| Compound | Symmetry | System | Method | Remark | Result |
|---|---|---|---|---|---|
| HfZrCS | P6̄m2, hexagonal | - | r2SCAN | - | heat of formation -1.56 eV atom⁻¹ |
| MnFeCoGa | I4̄m2, tetragonal | m/n superlattice, m = 3, n = 3 | r2SCAN | - | heat of formation -0.13 eV atom⁻¹ |
| HgSnSe | Cmme, orthorhombic | - | SCAN | - | R(589 nm) 55.33 %; real part of the complex refractive index at 589 nm 4.450; 589 nm extinction coefficient 3.185; real part of the complex refractive index at 193 nm 0.936; 193 nm extinction coefficient 1.623 |
| TaNb₂In | P2/c, monoclinic | m/n superlattice, m = 2, n = 2 | r2SCAN | - | average bond length from Ta to its 6 closest atoms 2.992 Å; average bond length from In to its 6 closest atoms 3.051 Å |
| Mg₂Cd₂Hg₂S₄TeSe | Cm, monoclinic | m/n superlattice, m = 2, n = 2 | B1WC | - | calculated energy gap 1.61 eV |
| InAg₃Sb | Pmmn, orthorhombic | - | PET-OMAD-S (machine-learned potential) | - | mean atomic volume 20.1 Å3/atom |
| NiSiGe | P4/mmm, tetragonal | m/n superlattice, m = 2, n = 2 | HSE06 | - | heat of formation -0.25 eV atom⁻¹ |
| Cu₄TiGeS₆ | Cm, monoclinic | - | PET-MAD-S 1.6 (machine-learned potential) | - | compression modulus 79 GPa |
| CoNiGa₂ | P4/mmm, tetragonal | m/n superlattice, m = 4, n = 4 | HSE06 | - | calculated energy gap 0.00 eV |
| TiCo₂P₂ | P3̄m1, trigonal | - | HSE06 | doubtful: the average over energy may be far from the value at the Fermi level itself, and can even change the other way | electronic DOS in a window of about ±0.4 eV centered on the Fermi energy 0.401 states/eV per atom |
| Sc3BiSeS | Pmmn | 2 + 2 superlattice | MGGAC | - | electronic DOS in a window of about ±0.4 eV centered on the Fermi energy 0.508 states/eV per atom |
| TiTcNiAl | F4̄3m, cubic | - | PBEsol+DMFT | - | largest paramagnetic-state d-shell local moment at long times 0.028 μ_B; max. instantaneous d moment 1.582 μ_B |
| TiNbCo₂Cu₂ | P3̄m1, trigonal | - | PBEsol | - | electronic DOS in a window of about ±0.4 eV centered on the Fermi energy 0.978 states/eV per atom |
| Mo₂RuPtSi₂ | Pmc2₁, orthorhombic | m/n superlattice, m = 1, n = 1 | r2SCAN | - | heat of formation -0.47 eV atom⁻¹ |
| CoNiIr4Si4 | P-3m1 | 2 + 2 superlattice | MACE-MPA-0 (machine-learned potential) | - | heat of formation -0.53 eV atom⁻¹ |
| Hf₃Au | P4/mmm, tetragonal | - | PBEsol | - | calculated energy gap 0.00 eV |